DFT results

Crystal & Space group & System & experiment & Theory & Remark & Result \\
\hline
Zn6B2C3O3 & Pmm2 & at 12 GPa & - & LAK & - & density of states N(E) averaged over approximately E$_F$ ± 0.4 eV 0.187 states/eV per atom \\
Co$_6$ZrGe$_6$ & P6/mmm, hexagonal & +3% equibiaxial strain in (0001), other strain components zero & - & PBE & - & density of states N(E) averaged over approximately E$_F$ ± 0.4 eV 0.828 states/eV per atom; E$_{strain}$ 24.66 meV/atom; average in-plane stress (tensile positive) 9.439 GPa \\
MnCdO$_2$ & R$\bar{3}$m, rhombohedral & - & - & AM05 & doubtful: it includes the strain energy of another functional's geometry & E$_f$ -1.00 eV/atom \\
Pt$_3$Sb & I4/mmm, tetragonal & applied [100]–[001] shear of +0.75% & - & PBE & doubtful & density of states N(E) averaged over approximately E$_F$ ± 0.2 eV 0.185 states/eV per atom \\
Sr4MnFeO6 & Cc & - & - & PBE+U & - & net magnetization 0.08 μ_B/atom \\
NiO & R-3m & - & - & PBEsol & - & net magnetization 0.00 μ_B/atom \\
CoCu$_2$F$_4$ & P4$_1$22, tetragonal & - & - & r²SCAN & - & largest atomic spin magnetic moment 2.750 Bohr magnetons \\
rutile HfO2 & P42/mnm & +2.4% biaxial strain in the (001) plane & unstrained HfO2 (phase not stated): density 10.2 g/cm³ & PBE & - & lattice parameter along the a axis 4.976 angstrom; lattice parameter c 3.181 angstrom; crystallographic density D$_x$ 8.875 g/cm^3; average distance from each atom to its closest neighbor 2.100 angstrom; shortest Hf nearest-neighbour distance 2.100 angstrom; longest Hf bond length in the first coordination shell 2.148 angstrom \\